Simulation summary

Within PBEsol, a neutral lanthanum vacancy (site 2 of 5) in InLa14Sn (P4/mmm) (32-atom cell, from the pure elements) is found to have a formation energy of 1.53 eV.
A neutral Ti-on-Ge antisite in TiIrGe (Pnma) (24-atom cell, from the pure elements) was studied in r2SCAN, where its formation energy equals 0.95 eV.
A neutral silicon self-interstitial in Ba5Ga5Si (P-6m2) (33-atom cell, from the pure elements) was studied in N12 (remark: doubtful: it includes the strain energy of another functional's geometry), where its formation energy equals 0.32 eV.
Within r2SCAN+SOC, neutral interstitial hydrogen in CaPd6Ta (P4/mmm) (32-atom cell, from the pure elements) (remark: doubtful) is found to have a formation energy of -0.12 eV.
Within PET-OMat-S (machine-learned potential), a neutral iron vacancy in FePt3 (I4/mmm) (32-atom cell, Fe-rich) is found to have a formation energy of 1.60 eV.
A neutral iridium vacancy (site 2 of 3) in CoIr2Mo (Amm2) (32-atom cell, from the pure elements) was studied in MACE-MPA-0 (machine-learned potential), where its formation energy equals 2.67 eV.
Within HSE06, a neutral gold antisite on the vanadium site in AuIrV6 (Pm-3) (32-atom cell, from the pure elements) (remark: doubtful: it includes the strain energy of another functional's geometry) is found to have a formation energy of 1.13 eV.
Within rev-vdW-DF2, a neutral Te vacancy (site 1 of 3) in Sb2STe2 (P-1) (30-atom cell, from the pure elements) is found to have a formation energy of 1.27 eV.